First-principles data

With PET-MAD corrected by r2SCAN, by classical dynamics, we obtain for orthorhombic Li2O4S [Cmcm] a log σ_ion (or upper bound) for Li at T = 600 K and 2% Li-site vacancy concentration of -1.09 log₁₀ of S/cm.